Simulation summary

Within WC, Hf3BN2 (space group Immm) (-2.25% biaxial strain in the (001) plane, other dimensions held) is found to have a near-Fermi-level density of states (DOS, window half-width ≈ 0.2 eV) of 0.242 states/eV per atom.
Within DFT (PBEsol), K2YO6I (space group Fm-3m) is found to have a shear modulus (VRH average) of 79.34 GPa, a modulus of elasticity (Hill average) of 196.7 GPa, a C11 of 274.7 GPa, a C12 of 51.21 GPa and a C44 of 62.90 GPa.
Cs2Ca2Br5Cl (space group Amm2) was studied in PBEsol+D3(BJ), where its mean atomic volume equals 32.2 A^3/atom.
CsScS2 (space group P63/mmc) was studied in DFT (r2SCAN), where its electron band mass equals 0.57 m_0.
RbLiGa2S4 (space group I-4) was studied in DFT (PBEsol), where its compression modulus equals 32 GPa.
Within HSE06+D3, CClN (space group Pmmn) is found to have a lowest zone-center optical phonon frequency (negative if imaginary) of 59.28 cm⁻¹.
Within M08-HX, wurtzite SiGe (space group P63mc) (+2.4% biaxial strain in the (0001) plane, other dimensions held) is found to have a theoretical direct band gap of 3.016 eV.
MnTa2O6 (manganese tantalate) (space group C2/m) (on the lattice of MnV2O6) was studied in hybrid DFT (HSE06), where its net magnetic moment μ equals 0.56 Bohr magnetons per atom.
HgZn3S3Se (space group R3m) was studied in Stillinger-Weber (force field) (remark: without LO-TO splitting), where its ω_max(Γ) equals 456 cm⁻¹.
rock-salt cadmium(II) sulfide (space group Fm-3m) (+1% biaxial strain in the (110) plane, other dimensions held) was studied in DFT (PBEsol), where its elastic strain energy equals 1.831 meV/atom and its average in-plane stress (tensile positive) equals 1.835 GPa.
SnGe7 (space group I-42m) was studied in DFT (r2SCAN) (remark: doubtful: the cell and its end members may not have kept one structure), where its ΔH_mix from the I41/amd end members Sn and Ge equals 16.05 meV/atom.
HgMgC4N4S4 (space group I-4) was studied in DFT (PBEsol) (remark: without LO-TO splitting), where its ω_max(Γ) equals 2158 cm⁻¹.
Within r²SCAN+D3(BJ), AlGaSnI6 (space group R3) (+1% uniaxial strain along [1-100]) is found to have an elastic strain energy of 0.222 meV/atom and a stress along the uniaxial loading direction (positive for tension) of 0.177 GPa.
InGa2NAs2 (space group Imm2) (+2.25% shear strain between [100] and [001]) was studied in r²SCAN+SOC, where its theoretical E_gap equals 0.00 eV.
Within hybrid DFT (HSE06), SrMgAl3 (space group I-4m2) is found to have a compression modulus of 51 GPa.
Nb2MoO8 (space group P1) was studied in EV93, where its electron band mass equals 1.15 m_0.